Computed values

Compound & Space group & System & experimental value & Method & Remark & Result \\
\hline
HfBaSb2O8 & P-3m1, #164 & - & - & HSE06 & - & strong-absorption onset (α = 10 μm⁻¹) 5.244 eV; reflectance at 589 nm 7.968 %; RI at 589 nm 1.787; k at 589 nm 0.000; RI at 193 nm 2.021; k at 193 nm 0.678 \\
C4O6 & P21/c & - & - & mBEEF & - & strong-absorption onset (α = 10 μm⁻¹) 4.283 eV; reflectance at 589 nm 7.281 %; RI at 589 nm 1.739; k at 589 nm 0.000; RI at 193 nm 1.332; k at 193 nm 0.042 \\
4H-tin(IV) sulfide & - & at a pressure of 8 GPa & SnS2 (P-3m1) at ambient pressure: refractive index = 2.85 (at 589 nm, middle principal value) & HSE06+D3(BJ) & - & strong-absorption onset (α = 10 μm⁻¹) 3.114 eV; reflectance at 589 nm 25.10 %; RI at 589 nm 3.008; k at 589 nm 0.001; RI at 193 nm 3.190; k at 193 nm 2.039 \\
rubidium hexafluoroiridate(V) (RbIrF6) & R-3m, #166 & - & - & r²SCAN & - & strong-absorption onset (α = 10 μm⁻¹) 3.271 eV; k at 589 nm 0.000 \\
Na2HCl & P4/mmm & - & - & LDA & - & strong-absorption onset (α = 10 μm⁻¹) 3.898 eV; reflectance at 589 nm 8.619 %; RI at 589 nm 1.831; k at 589 nm 0.000; RI at 193 nm 1.250; k at 193 nm 0.817 \\
Al2In3AsSb4 & C2, #5 & - & - & r²SCAN & - & strong-absorption onset (α = 10 μm⁻¹) 1.855 eV; reflectance at 589 nm 44.69 %; RI at 589 nm 4.612; k at 589 nm 1.363; RI at 193 nm 0.857; k at 193 nm 2.248 \\
Ag4C4N4Te3S & Pm, #6 & - & - & GW (G0W0 from HSE06) & - & strong-absorption onset (α = 10 μm⁻¹) 3.997 eV; reflectance at 589 nm 12.97 %; RI at 589 nm 2.126; RI at 193 nm 2.197; k at 193 nm 1.441 \\
wadsleyite (magnesium orthosilicate) & Imma, #74 & - & refractive index = 1.702 (beta, mean index of birefringent phase) & r²SCAN & - & strong-absorption onset (α = 10 μm⁻¹) 7.202 eV; reflectance at 589 nm 6.392 %; RI at 589 nm 1.677; k at 589 nm 0.000; RI at 193 nm 1.893; k at 193 nm 0.079 \\
Ta3SBr7 & Cm, #8 & - & - & HSE06+D3(BJ) & - & strong-absorption onset (α = 10 μm⁻¹) 1.728 eV; reflectance at 589 nm 14.41 %; RI at 589 nm 2.203; k at 589 nm 0.191; RI at 193 nm 2.405; k at 193 nm 0.837 \\
caesium hexafluorobromate (CsBrF6) & R-3m, #166 & at the lattice parameters of CsClF6 & - & SCAN0 & - & strong-absorption onset (α = 10 μm⁻¹) 6.189 eV; reflectance at 589 nm 6.117 %; RI at 589 nm 1.657; k at 589 nm 0.000; RI at 193 nm 3.015; k at 193 nm 1.144 \\
In3GaAl2As6 (indium gallium aluminum arsenide) & Cm, #8 & -1.2% (001) biaxial strain & - & PBEsol & - & strong-absorption onset (α = 10 μm⁻¹) 1.776 eV; reflectance at 589 nm 41.90 %; RI at 589 nm 4.338; k at 589 nm 1.171; RI at 193 nm 1.020; k at 193 nm 2.456 \\
Hf4ZrTiN4O6 & Cm & - & - & HSE06 & - & strong-absorption onset (α = 10 μm⁻¹) 3.811 eV; reflectance at 589 nm 16.00 %; RI at 589 nm 2.333; k at 589 nm 0.000; RI at 193 nm 2.534; k at 193 nm 1.082 \\
Pb3CdSe4 (lead cadmium selenide) & Amm2, #38 & - & - & r²SCAN+rVV10 & - & strong-absorption onset (α = 10 μm⁻¹) 1.734 eV; reflectance at 589 nm 46.94 %; RI at 589 nm 4.848; RI at 193 nm 1.038; k at 193 nm 1.720 \\
SrB2PtO6 & R-3 & - & - & LAK & - & strong-absorption onset (α = 10 μm⁻¹) 3.147 eV; reflectance at 589 nm 14.11 %; RI at 589 nm 2.203; k at 589 nm 0.000; RI at 193 nm 1.312; k at 193 nm 0.573 \\
pyrochlore Bi2Sn2O7 & Fd-3m & +2% uniaxial strain along [110] & - & PBEsol & - & strong-absorption onset (α = 10 μm⁻¹) 3.426 eV; reflectance at 589 nm 20.66 %; RI at 589 nm 2.667; k at 589 nm 0.000; RI at 193 nm 1.619; k at 193 nm 1.844 \\
inverse perovskite Sr3GeO & Pnma, #62 & at a pressure of 4 GPa & - & HSE06 & doubtful: the k-mesh, or the interpolation on it, may be too coarse & strong-absorption onset (α = 10 μm⁻¹) 1.081 eV; reflectance at 589 nm 33.82 %; RI at 589 nm 3.458; k at 589 nm 1.012 \\
Sr2HfPtO6 (strontium hafnium platinum oxide) & Fm-3m, #225 & - & - & DD-RSH-CAM & - & strong-absorption onset (α = 10 μm⁻¹) 6.085 eV; reflectance at 589 nm 11.66 %; RI at 589 nm 2.037; k at 589 nm 0.000; RI at 193 nm 2.502; k at 193 nm 0.259 \\
BeZrIrAl intermetallic & F-43m, #216 & - & - & HSE06 & - & strong-absorption onset (α = 10 μm⁻¹) 1.765 eV; reflectance at 589 nm 53.65 %; RI at 589 nm 5.594; k at 589 nm 2.189; RI at 193 nm 1.618; k at 193 nm 2.653 \\
Zr2PtS6 (zirconium platinum sulfide) & P-31m, #162 & (0001) plane strained biaxially by +2%, remaining dimensions unchanged & - & HSE06+D3 & - & strong-absorption onset (α = 10 μm⁻¹) 2.413 eV; reflectance at 589 nm 29.71 %; RI at 589 nm 3.396; k at 589 nm 0.003; RI at 193 nm 1.928; k at 193 nm 1.778 \\
LiRbGeF6 & P312, #149 & +3% (11-20) biaxial strain & - & HSE06 & - & strong-absorption onset (α = 10 μm⁻¹) 9.418 eV; reflectance at 589 nm 1.984 %; RI at 589 nm 1.328; k at 589 nm 0.000; RI at 193 nm 1.381; k at 193 nm 0.000 \\
Sr2Mg2SiGe & Pmc21 & on the lattice of Ba2Mg2SiGe & - & B3LYP & - & strong-absorption onset (α = 10 μm⁻¹) 1.855 eV; reflectance at 589 nm 48.91 %; RI at 589 nm 5.367; k at 589 nm 1.219; RI at 193 nm 0.872; k at 193 nm 1.933 \\
RbKCdO2 (rubidium potassium cadmium oxide) & I4mm, #107 & - & - & r²SCANh & - & strong-absorption onset (α = 10 μm⁻¹) 3.902 eV; reflectance at 589 nm 9.176 %; RI at 589 nm 1.869; k at 589 nm 0.000; RI at 193 nm 1.385; k at 193 nm 1.341 \\
Be7CdS5Se3 & P3m1, #156 & - & - & PBEsol & - & strong-absorption onset (α = 10 μm⁻¹) 4.195 eV; reflectance at 589 nm 20.58 %; RI at 589 nm 2.660; k at 589 nm 0.049; RI at 193 nm 3.318; k at 193 nm 2.577 \\
Sc4TeSe5 & C2 & - & - & r²SCAN & - & strong-absorption onset (α = 10 μm⁻¹) 1.772 eV; reflectance at 589 nm 35.42 %; RI at 589 nm 3.729; k at 589 nm 0.856; RI at 193 nm 1.529; k at 193 nm 1.470 \\
SrPbSn2O6 (strontium lead tin oxide) & I-42m, #121 & - & - & r²SCAN & - & strong-absorption onset (α = 10 μm⁻¹) 4.096 eV; reflectance at 589 nm 14.81 %; RI at 589 nm 2.251; k at 589 nm 0.000; RI at 193 nm 2.070; k at 193 nm 1.039 \\
Zn5SeTe4 & I-4, #82 & at the lattice parameters of Zn5STe4 & - & r²SCAN & - & strong-absorption onset (α = 10 μm⁻¹) 2.989 eV; reflectance at 589 nm 27.26 %; RI at 589 nm 3.176; k at 589 nm 0.163; RI at 193 nm 1.993; k at 193 nm 2.388 \\
Ag2HfWO6 (silver hafnium tungsten oxide) & R3, #146 & - & - & r²SCANh & - & strong-absorption onset (α = 10 μm⁻¹) 3.615 eV; reflectance at 589 nm 15.71 %; RI at 589 nm 2.313; k at 589 nm 0.000; RI at 193 nm 2.226; k at 193 nm 0.902 \\
Ag4CdHgBr8 & Amm2 & - & - & PBEsol & - & strong-absorption onset (α = 10 μm⁻¹) 2.800 eV; reflectance at 589 nm 16.60 %; RI at 589 nm 2.325; k at 589 nm 0.309; RI at 193 nm 2.472; k at 193 nm 0.875 \\
KSc2NbO6 (potassium scandium niobium oxide) & R3, #146 & - & - & TASK & - & strong-absorption onset (α = 10 μm⁻¹) 4.738 eV; reflectance at 589 nm 11.51 %; RI at 589 nm 2.027; k at 589 nm 0.000; RI at 193 nm 2.439; k at 193 nm 0.941 \\
Al2Zn3S5Se & R3, #146 & +1% (0001) biaxial strain & - & revPBE0 & - & strong-absorption onset (α = 10 μm⁻¹) 5.062 eV; reflectance at 589 nm 14.39 %; RI at 589 nm 2.223; k at 589 nm 0.000; RI at 193 nm 3.295; k at 193 nm 0.860 \\
NaZrPO5 & C2/c & +3.6% biaxial strain in the (001) plane & - & r²SCAN & - & strong-absorption onset (α = 10 μm⁻¹) 5.145 eV; reflectance at 589 nm 8.243 %; RI at 589 nm 1.806; k at 589 nm 0.000; RI at 193 nm 1.566 \\
ScHSSe & Cmc2_1, #36 & +3% (010) biaxial strain & - & rev-vdW-DF2 & - & strong-absorption onset (α = 10 μm⁻¹) 2.100 eV; reflectance at 589 nm 28.60 %; RI at 589 nm 3.223; k at 589 nm 0.472; RI at 193 nm 1.843; k at 193 nm 1.369 \\